Within SevenNet-l3i5 (machine-learned potential), monoclinic HfO4S4TiZr2 (space group C2, monoclinic) is found to have a volume of 18 Å³/atom.